Relaxed structures from a DFT study of AlH(CH3)2 adsorbed on Al-terminated γ-TiAl(110) precovered with 10.2 CH3 per nm²

They can include metastable forms and reference structures, such as a clean host or a free molecule. Learned potentials proposed many of the starting structures, and made any amorphous part.

A slab (Al49C16H49Ti36), relaxed in rev-vdW-DF2 with the first 48 atoms held:
150
Lattice="12.1905 0 0 -4.0635 11.2331 0 0 0 25" pbc="T T F"
Al 0 1.404 6
Al 4.064 1.404 6
Al 8.127 1.404 6
Al 0 4.212 6
Al 4.064 4.212 6
Al 8.127 4.212 6
Al 0 7.021 6
Al 4.064 7.021 6
Al 8.127 7.021 6
Al 0 9.829 6
Al 4.064 9.829 6
Al 8.127 9.829 6
Ti 2.032 0 7.404
Ti 6.095 0 7.404
Ti 10.159 0 7.404
Ti 2.032 2.808 7.404
Ti 6.095 2.808 7.404
Ti 10.159 2.808 7.404
Ti -2.032 5.617 7.404
Ti 2.032 5.617 7.404
Ti 6.095 5.617 7.404
Ti -2.032 8.425 7.404
Ti 2.032 8.425 7.404
Ti 6.095 8.425 7.404
Al 0 1.404 8.808
Al 4.064 1.404 8.808
Al 8.127 1.404 8.808
Al 0 4.212 8.808
Al 4.064 4.212 8.808
Al 8.127 4.212 8.808
Al 0 7.021 8.808
Al 4.064 7.021 8.808
Al 8.127 7.021 8.808
Al 0 9.829 8.808
Al 4.064 9.829 8.808
Al 8.127 9.829 8.808
Ti 2.032 0 10.212
Ti 6.095 0 10.212
Ti 10.159 0 10.212
Ti 2.032 2.808 10.212
Ti 6.095 2.808 10.212
Ti 10.159 2.808 10.212
Ti -2.032 5.617 10.212
Ti 2.032 5.617 10.212
Ti 6.095 5.617 10.212
Ti -2.032 8.425 10.212
Ti 2.032 8.425 10.212
Ti 6.095 8.425 10.212
Al 8.128 1.403 11.578
Al 4.077 4.198 11.648
Al 8.128 4.227 11.588
Al -0.017 7.005 11.606
Al 4.059 7.009 11.645
Al 8.143 7.039 11.603
Al 4.062 9.797 11.612
Al 0.004 9.851 11.641
Al -0.009 1.418 11.653
Al 4.085 1.385 11.685
Al -0.02 4.222 11.681
Al 8.137 9.828 11.665
Ti 10.115 0.018 12.92
Ti 6.138 5.597 12.94
Ti 2.045 2.797 12.989
Ti 6.182 2.759 13.007
Ti 10.051 2.846 12.987
Ti 2.027 5.65 12.969
Ti 1.997 8.427 12.969
Ti 6.093 8.4 12.986
Ti -2.026 11.198 13.014
Ti 2.131 11.23 13.012
Ti 10.098 5.615 13.107
Ti -1.993 8.426 13.107
Al -0.03 6.989 14.293
Al 8.066 7.057 14.373
Al -0.114 1.419 14.476
Al 4.143 4.207 14.461
Al 4.113 9.764 14.499
Al 0.096 9.77 14.619
Al 8.335 1.342 14.664
Al 7.931 4.259 14.651
H 5.424 0.484 14.774
C 6.156 1.366 14.81
H 5.5 2.316 14.793
H 10.719 3.167 14.765
C 10.094 4.14 14.811
H -1.325 4.993 14.84
H 2.74 6.222 14.782
C 1.972 7.079 14.829
H 2.562 8.081 14.785
H -2.725 8.913 14.823
C -2.045 9.873 14.83
H -2.794 10.755 14.765
Al 6.94 9.799 15.034
Al 2.793 1.611 15.134
Al 1.298 4.058 15.097
Al 5.372 7.162 15.173
H 6.399 1.353 15.887
H 9.831 4.1 15.879
H 1.752 7.083 15.912
H -1.836 9.901 15.908
H 8.274 7.04 16.155
C -0.193 1.668 16.493
C 4.216 4.079 16.484
C 3.771 9.777 16.495
C 8.769 1.465 16.63
C 7.441 4.202 16.593
C 0.587 9.729 16.563
H -0.543 2.679 16.744
H 6.642 3.469 16.746
H 4.652 3.114 16.772
H 1.086 8.786 16.834
H 3.226 8.886 16.826
H 1.286 10.531 16.824
H 3.163 10.649 16.753
H 9.306 0.56 16.93
H 11.264 0.978 16.911
H 9.427 2.311 16.852
C 0.96 4.732 16.932
H 4.882 4.844 16.876
H 7.051 5.178 16.904
Al -2.364 6.932 16.855
H 0.746 1.515 17.035
H 3.264 4.169 17.017
H -0.041 5.175 17.007
C 7.384 9.794 16.969
C 3.099 1.216 17.059
C 5.127 7.092 17.149
H 4.686 9.842 17.091
H 1.685 5.517 17.196
H -0.272 9.834 17.227
H 8.321 10.314 17.195
H 4.157 1.057 17.31
H 7.89 1.553 17.287
H 8.249 3.938 17.277
H 7.46 8.767 17.349
H 2.548 0.322 17.385
H 4.093 6.84 17.432
H 6.596 10.303 17.546
H 5.786 6.359 17.633
H 5.356 8.071 17.584
H 2.743 2.062 17.664
H 1.027 3.95 17.703
H 10.254 4.351 17.759
H -2.154 9.474 17.844
C 10.074 5.385 18.069
C -2.036 8.42 18.105
H -1.048 8.277 18.567
H 9.146 5.393 18.668
H -1.295 5.677 18.743
H -2.791 8.203 18.884
